We ran PBEsol+DMFT on GeMn<sub>2</sub>V [No. 123] (+2.4% equibiaxial strain in (100), other strain components zero) and found that its largest long-lived d-shell local moment in the paramagnetic state is 0.660 Bohr magnetons, its largest instantaneous d-shell magnetic moment is 2.045 Bohr magnetons and its mass enhancement factor is 1.809.
When FeRh4AuGa2 [P4/mmm] (-1.5% biaxial strain in the (001) plane) is calculated with PBEsol+DMFT, the largest long-lived d-shell local moment in the paramagnetic state is 2.834 Bohr magnetons and the largest instantaneous d-shell magnetic moment is 3.007 Bohr magnetons.
When CsCl-type ruthenium monoaluminide is calculated with PBEsol+DMFT, the largest long-lived d-shell local moment in the paramagnetic state is 0.134 Bohr magnetons, the largest instantaneous d-shell magnetic moment is 1.407 Bohr magnetons and the mass enhancement factor is 1.201.
When Se<sub>2</sub>Te<sub>2</sub>TiZr [No. 156] is calculated with PBEsol+DMFT, the largest long-lived d-shell local moment in the paramagnetic state is 0.073 Bohr magnetons, the largest instantaneous d-shell magnetic moment is 1.497 Bohr magnetons and the mass enhancement factor is 1.098.
We ran PBEsol+DMFT on Co2Ag3 [R-3m] and found that its largest long-lived d-shell local moment in the paramagnetic state is 1.704 Bohr magnetons and its largest instantaneous d-shell magnetic moment is 1.894 Bohr magnetons.
When Ti6RhCu [I4/mmm] is calculated with PBEsol+DMFT, the largest long-lived d-shell local moment in the paramagnetic state is 0.160 Bohr magnetons, the largest instantaneous d-shell magnetic moment is 1.670 Bohr magnetons and the mass enhancement factor is 1.196.
When MoS<sub>8</sub>Ti<sub>2</sub>Zr [No. 10] (ε_[100] = -0.75%, uniaxial) is calculated with PBEsol+DMFT, the largest long-lived d-shell local moment in the paramagnetic state is 0.730 Bohr magnetons, the largest instantaneous d-shell magnetic moment is 1.934 Bohr magnetons and the mass enhancement factor is 1.509.
We ran PBEsol+DMFT on Mn3Si [Pm-3m] (on the lattice of Mn3Ge) and found that its largest long-lived d-shell local moment in the paramagnetic state is 2.824 Bohr magnetons and its largest instantaneous d-shell magnetic moment is 3.193 Bohr magnetons.
We ran PBEsol+DMFT on Ag<sub>2</sub>CuIn<sub>2</sub>Ni [No. 156] and found that its largest long-lived d-shell local moment in the paramagnetic state is 0.083 Bohr magnetons, its largest instantaneous d-shell magnetic moment is 0.949 Bohr magnetons and its mass enhancement factor is 1.231.
When CoCu<sub>4</sub>Pt<sub>5</sub> [No. 123] is calculated with PBEsol+DMFT, the largest long-lived d-shell local moment in the paramagnetic state is 1.653 Bohr magnetons and the largest instantaneous d-shell magnetic moment is 1.914 Bohr magnetons.
When Zr3Ru3Ge2Si [P-62m] is calculated with PBEsol+DMFT, the largest long-lived d-shell local moment in the paramagnetic state is 0.108 Bohr magnetons, the largest instantaneous d-shell magnetic moment is 1.482 Bohr magnetons and the mass enhancement factor is 1.092.
We ran PBEsol+DMFT on Co<sub>3</sub>Sb [No. 221] and found that its largest long-lived d-shell local moment in the paramagnetic state is 0.437 Bohr magnetons, its largest instantaneous d-shell magnetic moment is 1.460 Bohr magnetons and its mass enhancement factor is 1.858.
When AsFe<sub>2</sub>Ni<sub>9</sub> [No. 123] (pressurized to 7.5 GPa) is calculated with PBEsol+DMFT, the largest long-lived d-shell local moment in the paramagnetic state is 2.489 Bohr magnetons and the largest instantaneous d-shell magnetic moment is 2.721 Bohr magnetons.
We ran PBEsol+DMFT on FePt6Zn [P4/mmm] and found that its largest long-lived d-shell local moment in the paramagnetic state is 2.827 Bohr magnetons and its largest instantaneous d-shell magnetic moment is 2.985 Bohr magnetons.
We ran PBEsol+DMFT on TaTi2S2Se4 [Cm] (-1.5% biaxial strain in the (001) plane) and found that its largest long-lived d-shell local moment in the paramagnetic state is 0.119 Bohr magnetons, its largest instantaneous d-shell magnetic moment is 1.502 Bohr magnetons and its mass enhancement factor is 1.095.
When AgNi<sub>2</sub>S<sub>4</sub> [No. 10] (pressurized to 6 GPa) is calculated with PBEsol+DMFT, the largest long-lived d-shell local moment in the paramagnetic state is 0.106 Bohr magnetons, the largest instantaneous d-shell magnetic moment is 1.113 Bohr magnetons and the mass enhancement factor is 1.139.
We ran PBEsol+DMFT on Ni<sub>9</sub>Si<sub>2</sub>Zn [No. 123] and found that its largest long-lived d-shell local moment in the paramagnetic state is 0.200 Bohr magnetons, its largest instantaneous d-shell magnetic moment is 1.004 Bohr magnetons and its mass enhancement factor is 1.611.
We ran PBEsol+DMFT on Al<sub>5</sub>HfNi<sub>2</sub> [No. 139] and found that its largest long-lived d-shell local moment in the paramagnetic state is 0.034 Bohr magnetons, its largest instantaneous d-shell magnetic moment is 0.922 Bohr magnetons and its mass enhancement factor is 1.075.
When NiP<sub>3</sub>Si<sub>2</sub> [No. 44] (ε_[001] = +1.5%, uniaxial) is calculated with PBEsol+DMFT, the largest long-lived d-shell local moment in the paramagnetic state is 0.078 Bohr magnetons, the largest instantaneous d-shell magnetic moment is 0.981 Bohr magnetons and the mass enhancement factor is 1.257.
When a 2D sheet of Cl<sub>2</sub>NbSe<sub>2</sub> (uniaxial strain of +1% in the sheet plane, transverse to the shortest primitive vector) is calculated with PBEsol+DMFT, the largest long-lived d-shell local moment in the paramagnetic state is 0.037 Bohr magnetons and the largest instantaneous d-shell magnetic moment is 1.579 Bohr magnetons.
When vanadium digermanide (VGe<sub>2</sub>) [No. 139] is calculated with PBEsol+DMFT, the largest long-lived d-shell local moment in the paramagnetic state is 0.210 Bohr magnetons, the largest instantaneous d-shell magnetic moment is 1.902 Bohr magnetons and the mass enhancement factor is 1.253.
We ran PBEsol+DMFT on AlTi<sub>2</sub>W [No. 123] and found that its largest long-lived d-shell local moment in the paramagnetic state is 0.076 Bohr magnetons, its largest instantaneous d-shell magnetic moment is 1.613 Bohr magnetons and its mass enhancement factor is 1.093.
We ran PBEsol+DMFT on CdCuF<sub>5</sub> [No. 12] and found that its largest long-lived d-shell local moment in the paramagnetic state is 1.817 Bohr magnetons and its largest instantaneous d-shell magnetic moment is 1.860 Bohr magnetons.
When CrFe<sub>2</sub>S<sub>4</sub> [No. 8] is calculated with PBEsol+DMFT, the largest long-lived d-shell local moment in the paramagnetic state is 2.959 Bohr magnetons and the largest instantaneous d-shell magnetic moment is 3.232 Bohr magnetons.
When Bi<sub>2</sub>O<sub>6</sub>RuSc [No. 123] is calculated with PBEsol+DMFT, the largest long-lived d-shell local moment in the paramagnetic state is 0.704 Bohr magnetons, the largest instantaneous d-shell magnetic moment is 1.464 Bohr magnetons and the mass enhancement factor is 1.892.
When O<sub>2</sub>SbTi<sub>3</sub> [No. 164] (pressurized to 6 GPa) is calculated with PBEsol+DMFT, the largest long-lived d-shell local moment in the paramagnetic state is 0.289 Bohr magnetons, the largest instantaneous d-shell magnetic moment is 1.618 Bohr magnetons and the mass enhancement factor is 1.347.
We ran PBEsol+DMFT on C<sub>8</sub>Si<sub>6</sub>TaV [No. 6] and found that its largest long-lived d-shell local moment in the paramagnetic state is 0.392 Bohr magnetons, its largest instantaneous d-shell magnetic moment is 1.733 Bohr magnetons and its mass enhancement factor is 1.194.
When CuFeBi [P4/nmm] (+1.6% uniaxial strain along [001], other dimensions held) is calculated with PBEsol+DMFT, the largest long-lived d-shell local moment in the paramagnetic state is 2.036 Bohr magnetons and the largest instantaneous d-shell magnetic moment is 2.438 Bohr magnetons.
We ran PBEsol+DMFT on MnFe3Al2 [Cmmm] (at 8 GPa) and found that its largest long-lived d-shell local moment in the paramagnetic state is 1.770 Bohr magnetons, its largest instantaneous d-shell magnetic moment is 2.494 Bohr magnetons and its mass enhancement factor is 2.764.
We ran PBEsol+DMFT on L21 AlCu<sub>2</sub>Ti and found that its largest long-lived d-shell local moment in the paramagnetic state is 0.148 Bohr magnetons, its largest instantaneous d-shell magnetic moment is 1.661 Bohr magnetons and its mass enhancement factor is 1.151.
We ran PBEsol+DMFT on Ca2Co2SiN [Immm] (-0.5% biaxial strain in the (010) plane) and found that its largest long-lived d-shell local moment in the paramagnetic state is 0.216 Bohr magnetons, its largest instantaneous d-shell magnetic moment is 1.404 Bohr magnetons and its mass enhancement factor is 1.420.
When γ′-trinickel aluminide is calculated with PBEsol+DMFT, the largest long-lived d-shell local moment in the paramagnetic state is 0.147 Bohr magnetons, the largest instantaneous d-shell magnetic moment is 0.998 Bohr magnetons and the mass enhancement factor is 1.646.